Task: estimate the SevenNet-l3i5 (machine-learned potential) result for Mg₃Pb₃S₂Se₄ [Cm, no. 8].
Answer: B_0 29 GPa

Task: estimate the DFT-LDA result for NbAgCu4 [F-43m].
Answer: B_0 208 GPa

Q: What does EAM (force field) give for Co₄WTi₅ [P4/mmm, no. 123]?
A: The B_0 is 143 GPa.

Task: estimate the rVV10 result for C₆H₁₀ClNPbS₂ [P1̄, no. 2] (remark: doubtful: it relaxed to a cell whose proportions differ from the given one's by over 8%).
Answer: B_0 13 GPa

Task: estimate the MACE-MPA-0 (machine-learned potential) result for La₆Sb₃PSe₂ [C2/m, no. 12].
Answer: B_0 58 GPa

Q: What does SevenNet-l3i5 (machine-learned potential) give for Cd₇Pd₃ [Im3̄m, no. 229]?
A: The B_0 is 65 GPa.

Task: estimate the DFT-LDA result for Cu₂AgNi [P2/m, no. 10].
Answer: B_0 187 GPa

Q: What does PET-OMat-S (machine-learned potential) give for KCsGe₂H₆ [Pm, no. 6]?
A: The B_0 is 10 GPa.